Computed values

formula & space group & system & theory & remark & result & measured \\
\hline
NiAs-type chromium(II) telluride & - & biaxial ε∥ = +2.4%, (11-20) plane & LDA & - & near-Fermi-level density of states (DOS, window half-width ≈ 0.2 eV) 0.614 states/eV per atom; spin polarisation of the electronic states near the Fermi level 35.55 %; largest atomic spin magnetic moment 3.850 μ_B; energy difference ΔE with respect to the unstrained lattice 6.016 meV atom⁻¹; mean biaxial stress (tension positive) 2.059 GPa & unstrained CrTe (NiAs type, P63/mmc): ordered moment 2.45 μB (for Cr) \\
tetragonal SrFeCO2 & #123 & - & PBE & - & near-Fermi-level density of states (DOS, window half-width ≈ 0.2 eV) 0.361 states/eV per atom; spin polarisation of the electronic states near the Fermi level -1.67 %; largest atomic spin magnetic moment 2.040 μ_B & - \\
trigonal ZnPtSe2 & #164 & - & TPSS & - & near-Fermi-level density of states (DOS, window half-width ≈ 0.2 eV) 0.518 states/eV per atom; Fermi velocity averaged over the Fermi surface 5.062 10⁵ m/s & - \\
PdNi & P-3m1 & - & r2SCAN & - & near-Fermi-level density of states (DOS, window half-width ≈ 0.2 eV) 1.624 states/eV per atom; Fermi velocity averaged over the Fermi surface 2.319 10⁵ m/s; spin polarisation of the electronic states near the Fermi level -79.67 %; largest atomic spin magnetic moment 0.894 μ_B & - \\
hexagonal MoTaS2Te2 & #187 & - & LDA & - & near-Fermi-level density of states (DOS, window half-width ≈ 0.2 eV) 0.561 states/eV per atom & - \\
CaNiGeH & P4/nmm & +0.5% biaxial strain in the (100) plane & PBEsol & - & near-Fermi-level density of states (DOS, window half-width ≈ 0.2 eV) 0.354 states/eV per atom; energy difference ΔE with respect to the unstrained lattice 0.222 meV atom⁻¹; mean biaxial stress (tension positive) 0.611 GPa & - \\
RuCoPtSi6 & Imm2 & - & LAK & - & near-Fermi-level density of states (DOS, window half-width ≈ 0.2 eV) 0.179 states/eV per atom & - \\
AuGaAlP3 & P3m1 & - & r²SCAN+D3(BJ) & - & near-Fermi-level density of states (DOS, window half-width ≈ 0.2 eV) 0.303 states/eV per atom & - \\
IrRhCo2 & P2/m & - & r2SCAN & - & near-Fermi-level density of states (DOS, window half-width ≈ 0.2 eV) 0.959 states/eV per atom; spin polarisation of the electronic states near the Fermi level -52.09 %; largest atomic spin magnetic moment 2.143 μ_B & - \\
tetragonal Th2SbN2 & #139 & (001)-plane biaxial strain: -3%, cell clamped out of plane & PBEsol & - & near-Fermi-level density of states (DOS, window half-width ≈ 0.2 eV) 0.218 states/eV per atom; energy difference ΔE with respect to the unstrained lattice 30.08 meV atom⁻¹; mean biaxial stress (tension positive) -7.781 GPa & - \\
cubic In2Bi & #227 & - & PBEsol & - & near-Fermi-level density of states (DOS, window half-width ≈ 0.2 eV) 0.623 states/eV per atom & - \\
tetragonal NaLaRu2O6 & #121 & - & PBE & doubtful & near-Fermi-level density of states (DOS, window half-width ≈ 0.2 eV) 0.415 states/eV per atom; spin polarisation of the electronic states near the Fermi level -52.50 % & - \\